Simulation summary

Q: What does r2SCAN+rVV10 give for a shorted capacitor of polar (Pca21) Hf0.5Zr0.5O2 (001) between W(110) electrodes (8 cation planes thick, ordered alloy, bcc W strained to fit the film, single domain, polarization counted from cubic fluorite, with Si in place of all the outermost cations at its top interface, polarized away from the top interface) (remark: not checked against measurements; an interface reacted)?
A: The shift of the top interface's electron barrier from the stoichiometric interface's is 0.09 eV.

Q: What does LDA on r2SCAN+rVV10 geometries give for a shorted capacitor of polar (Pca21) Hf0.5Zr0.5O2 (001) between Mo(110) electrodes (8 cation planes thick, ordered alloy, bcc Mo strained to fit the film, abrupt single-domain model, polarization counted from cubic fluorite, with W in place of all the outermost cations and 1 O added for each outermost cation at its top interface, polarized away from the top interface) (remark: not checked against measurements; the film became distorted at an interface)?
A: The shift of the top interface's electron barrier from the stoichiometric interface's is 0.57 eV.